Calculated properties

anatase TiO2 with 1 Al for Ti and 1 Sb for Ti in 8 formula units, lowest arrangement found, stress-free by r2SCAN+rVV10 (remark: this method missed its lab check; these methods wrongly put other TiO2 phases below rutile) -> ΔE vs. rutile 53.5 meV per formula unit
SiMe3(NHSiMe3) adsorbed on bare AlN(10-10), coverage 0.59 per nm², reacted: split into Si2C5H16N (on Al and N) and CH3 (on Al), 1 Si-C bond opened by rev-vdW-DF2//r2SCAN+rVV10 (remark: not checked against measurements; other products may be lower) -> reactive chemisorption energy, gas-phase reference (negative = exothermic) -3.36 eV